Calculations on Ga2CO [P-4m2] with PET-OMat-S (machine-learned potential) yield an elastic tensor component C44 of 106.4 GPa, a Hill-averaged Poisson ratio of 0.240, an isotropic aggregate VP of 6.619 km/s, a vt (polycrystal) of 3.873 km/s and a Debye temperature from elastic wave velocities of 550.3 K.